Computed values

CrMnSe4V (space group #8)
functional: HSE06
computed band gap: 0.0 eV

Cu2ZnSnTeSe3 (space group Cm)
functional: HSE06
computed band gap: 0.5 eV

Ag3Cl7Mn (space group #8)
functional: r2SCAN+U+rVV10
computed band gap: 0.0 eV

I5LiPuRb2 (space group #36)
functional: r2SCAN+U
computed band gap: 0.5 eV

C7H13NO4 (space group #7)
functional: HSE06
computed band gap: 6.6 eV

CrBON (space group Pmc21)
functional: HSE06
computed band gap: 2.2 eV

RbK3Mo2O8 (space group P-3m1)
functional: HSE06
computed band gap: 6.0 eV

LaTi2Ni2 (space group I4/mmm)
functional: r²SCAN
computed band gap: 0.0 eV